| Crystal | Space group | System | Functional | Remark | Result |
|---|---|---|---|---|---|
| CH$_{3}$N(CH$_{3}$)CH$_{2}$CH$_{2}$NCH$_{3}$* on Ni/Si-terminated NiSi(111) | - | - | rev-vdW-DF2 | this method missed its lab check | formation energy (against CH4(g), NH3(g) and H2(g)) 3.06 eV |
| 4H-SiC | P6$_{3}$mc, hexagonal | complex of a C-on-Si antisite and H in an interstitial position, 4H, q = +1, Cs symmetry | DFT-r2SCAN | - | bond length H-C (the shortest at the defect, 96-site cell, one k-point) 1.091 Å; mean distance from C to 3 C neighbours (for the defect's C, 96-site cell, one k-point) 1.539 Å; net spin moment 0 μB |
| clean Pt(111) | - | one impact of a neutral 6.8 eV Xe atom, 45° off-normal incidence, aimed along a line 1.59 Å from one top-layer Pt atom and 1.69 Å from another, substrate temperature 0 K, depths relative to the highest substrate atom, negative above it | r²SCAN molecular dynamics | one trajectory, not a mean | gain in potential energy (at 1.3 fs) -0.07 eV; gain in potential energy (at 24 fs) -0.11 eV; gain in potential energy (at 44.4 fs) -0.10 eV; gain in potential energy (at 64.9 fs) 0.07 eV; gain in potential energy (at 85.8 fs) 0.62 eV; gain in potential energy (at 108.6 fs) 2.16 eV |
| gas-phase dissociative ionization e⁻ + SiH(OEt) → Si(OEt) + H⁺ + 2 e⁻ | - | - | PBE0-D3(BJ)//ωB97X-D3(BJ) | not checked against measurements | thermochemical threshold energy at 0 K 16.65 eV |
| reaction Ru(CH3C(O)CC(CH3)O)(acac)* → Ru(acac)* + CH3C(O)CC(CH3)O* on Ru/Si-terminated CsCl-type RuSi(110) | - | acac: acetylacetonate | RPBE//rev-vdW-DF2 | the saddle has no imaginary mode on a rigid slab | activation barrier from the adsorbed reactant 0.81 eV |
| dissociative electron ionisation of an isolated CoF(CO)$_{3}$ molecule into CoF(CO)$_{2}$⁺, neutral CO and 2 outgoing electrons | - | - | r²SCAN-D4//ωB97X-D3(BJ) | not checked against measurements; a ground state's spin is unsure | thermochemical threshold energy at 0 K 10.23 eV |
| SiO$_{2}$ on (11$\bar{2}$0)-oriented SiC (4H polytype) | - | mean line of the regular O atoms inside the amorphous SiO2 in a stack | r²SCAN ΔSCF on HSE06 geometries | one small model of the interface | core-level O 1s binding energy (from the valence band maximum of 4H-SiC, calibrated to one measured line) 531.32 eV |
| second intermediate in the H$_{3}$PO$_{4}$-assisted hydrolysis of the Si–N bond of Si(NH$_{2}$)F$_{2}$-NHSiH$_{3}$ (silicon nitride cluster model) in aqueous solution | - | 3 further explicit waters, etchant at 1 mol/L, associative path; at this point: adduct | ωB97M-V/SMD//B3LYP-D4 | - | Si-N Wiberg bond order (bond to the leaving group) 0.64; intrinsic atomic orbital charge on the central Si 1.86 e; intrinsic atomic orbital charge on the leaving N -1.16 e |
| C adlayer on the W(110) surface | - | slab cell with a surface area of 1.14 nm² | optB88-vdW//rev-vdW-DF2 | lies above a mixture of thinner and denser layers in rev-vdW-DF2 | mean formation energy per adsorbate (5.3 per nm², against CH4(g) and H2(g)) 0.88 eV |
| amorphous In-Ga-Zn oxide (In:Ga:Zn = 4:1:1) | - | Ga atom (with a share of the trapped electrons; neighbours O at 1.84, 1.89 and 1.97 Å; nearest metal In at 2.71 Å; 2.24 Å from the defect) at an O vacancy holding one H (charge -1; as H on metal; the missing O was bonded to 2 In and 2 Ga; nearest metals Ga at 1.8 Å, Ga at 2.2 Å, In at 2.3 Å, In at 2.3 Å and Ga at 3.4 Å) | DFT-r2SCAN | such values missed their lab check; a learned potential made the glass; the structure isn't a minimum in HSE06; it may ionize in a larger cell; metals trap two of the electrons, and in HSE06 such forms are almost never as stable as charge +1 | quadrupole coupling C_Q of ⁷¹Ga -27.6 MHz; field-gradient asymmetry η 0.61 |
| stack of HfO$_{2}$ (monoclinic, (010) orientation) between TiN(001) electrodes with its oxygen content raised by 3.7 atoms/nm² | - | Ti atom (bonded to 5 N at 2.06 to 2.13 Å; 2.2 Å from the defect's centre; 2.1 Å into the electrode from the electrode's outer plane) at an N vacancy (4.2 Å into the electrode from the electrode's outer plane) in a stack | r²SCAN ΔSCF | atoms' shifts narrowly missed their lab check; one small model of the interface | core-level Ti 2p3/2 binding energy (from the Fermi level, calibrated to one measured line) 454.83 eV; core-level Ti 2p binding-energy shift (relative to the mean line inside the electrode without the defect) -0.14 eV |
| gas-phase reaction AsH2(tBu) + HF → AsH(tBu)F + H2 | - | - | PBE0-D3(BJ) | - | reaction enthalpy at 298 K 6.4 kJ/mol; reaction entropy at 298 K and 1 bar -18 J/(mol K) |